Calculated properties

Compound, Space group, System, Theory, Result
SrWO4, I41/a, on the lattice of BaWO4, HSE, calculated minimum direct energy gap 6.098 eV
Fr2NaH3, I4/mmm, -, TASK, calculated minimum direct energy gap 4.805 eV
Zn2GeSiN4, "I-4, #82", "-3% biaxial strain parallel to (001), zero out-of-plane strain", GGA-PBEsol, calculated minimum direct energy gap 2.945 eV
F (fluorine), "R-3m, #166", P = 6 GPa, HSE06+D3, calculated minimum direct energy gap 5.411 eV
RbMgSb, "P4/nmm, #129", -, HSE, calculated minimum direct energy gap 1.713 eV
IrN2 (iridium pernitride), "P21/c, #14", "+2.4% uniaxial deformation along [010], cell otherwise fixed", HSE, calculated minimum direct energy gap 1.869 eV; energy relative to the unstrained structure 14.04 meV atom⁻¹; stress along the uniaxial loading direction (positive for tension) 20.15 GPa
GaAl2P2As, I-4m2, -, M08-HX, calculated minimum direct energy gap 4.647 eV
CaPbSe2, "R-3m, #166", -, RS-DDH, calculated minimum direct energy gap 1.996 eV